Computed values

crystal, symmetry, case, method, remark, result
PdTe2, P-3m1, "P substituting for Te, 1 in 18", r²SCAN, -, cell length a 4.046 angstrom; lattice parameter c 5.208 angstrom; average bond length at the dopant site (3 nearest neighbors) 2.447 angstrom; relative change in volume per atom -1.350 %
Ta3W5C3N5, Pm, "neutral vacancy on the nitrogen sublattice (site 1 of 5), 32-atom cell, from the pure elements", GGA-PBEsol, -, E_form 1.64 eV
Hg6ZnCdTe8, P1, -, PET-MAD-S 1.6+D3(BJ) (machine-learned potential), -, transverse acoustic velocity v_T in polycrystalline form 1.302 km s⁻¹; Debye temperature from elastic constants 135.0 K
CaLi4P2, C2/m, -, GGA-PBEsol, doubtful, CBM effective mass 0.42 m_0
Cd2SnPbPAs3, P1, -, GGA-PBEsol, -, Voigt–Reuss–Hill shear modulus 22.63 GPa; VRH-averaged elastic modulus E 59.52 GPa; maximum phonon frequency at Γ (simulation cell) 305.5 1/cm; alloy formation enthalpy from the C2 parent compounds Cd2Sn2PAs3 and Cd2Pb2PAs3 0.147 meV per atom; polycrystalline Poisson's ratio ν (Hill average) 0.315; polycrystalline P-wave velocity 3.745 km s⁻¹
Sc4RuCu2Ga, R-3m, "germanium substitutional on gallium, 1 in 4", HISS, -, density of states within about 0.4 eV of the Fermi energy 0.454 states/eV per atom
Fe3Co3Ni, I4mm, "(110) face, 3.5 Å film", r²SCAN+rVV10, doubtful: it includes the strain energy of another functional's geometry, surface energy per unit area 2.75 J m-2
Cs5AuP2, R-3m, -, GGA-PBEsol, doubtful, mean electronic dielectric constant ε_∞ 7.969; mean long-wavelength refractive index 2.823
MoPtPdNi, P4mm, "(110) face, 3.8 Å film", r²SCAN+rVV10, -, density of states within about 0.2 eV of the Fermi energy 1.236 states/eV per atom
Pt12Pd3Ga, P4/mmm, "neutral Pd-on-Pt antisite (site 4 of 5), 32-atom cell, from the pure elements", r²SCAN, -, E_form -0.04 eV
LaFe2PN, Cmcm, "(100) surface, 5.6 Å film", r²SCAN+rVV10, -, density of states within about 0.2 eV of the Fermi energy 0.864 states/eV per atom
Au2CuZn4, R-3m, "neutral vacancy on the copper sublattice, 28-atom cell, from the pure elements", GGA-PBEsol, -, E_form 0.38 eV
MgGa2S2Te2, P1, -, HSE, -, calculated band-gap energy 2.64 eV
ScFeZn4, F-43m, "neutral antisite zinc on the iron sublattice, 24-atom cell", GGA-PBEsol, -, average outward movement of the atoms coordinating the defect site 0.056 angstrom; greatest distance moved by any host atom 0.060 angstrom
AgCoCl3, -, "neutral vacancy on the silver sublattice in a sheet, 20-atom cell", vdW-DF2, not the ground state; doubtful, work function Φ 6.86 eV
Fr2RbLuF6, Fm-3m, "oxygen substitutional on fluorine, 1 in 18", r²SCAN+D3(BJ)-ATM, doubtful, calculated largest eigenvalue gap in the neighborhood of the Fermi level 3.236 eV